Simulation summary

PBEsol run on Ta4Mo (0001) surface in R-3m, 4.7 Å thick film finished: surface energy σ = 3.39 J/m^2
r²SCAN run on Ni5Ge (100) surface in Cmmm, 5.3 Å thick film finished: N(E) within ~0.2 eV of E_F = 0.969 states/eV per atom, near-E_F spin polarization = -55.86 %, largest atomic spin magnetic moment = 0.660 μ_B
r²SCAN+rVV10 run on HgGaAlS3Se in P1, neutral H interstitial, 35-atom cell, from the pure elements finished: defect formation enthalpy ΔH_f = 1.61 eV
HSE06 run on Li9NS3 in Pm-3m, neutral vacancy on the Li sublattice (8-fold site), 52-atom simulation cell finished: calculated maximum bandgap in the neighbourhood of the Fermi energy = 3.575 eV, calculated occupied-unoccupied gap = 0.000 eV